DFT results

Ti2Mn2IrPtAl2 [P-4m2] by r2SCAN meta-GGA (remark: metallic, and in good metals electrons carry most of the heat) -> Pugh's ductility index (B/G) 1.90, longitudinal sound velocity 5.64 km s⁻¹, transverse sound velocity 3.14 km s⁻¹, average speed of sound 3.50 km s⁻¹, Debye temperature 431 K, minimum lattice contribution to the thermal conductivity 1.1 W m⁻¹ K⁻¹
MgGa2Al2 [C2/c] by r2SCAN meta-GGA -> reflectivity for light of wavelength 450 nm 88 %, reflectivity for light of wavelength 550 nm 88 %, reflectivity for light of wavelength 633 nm 88 %, reflectivity for light of wavelength 650 nm 88 %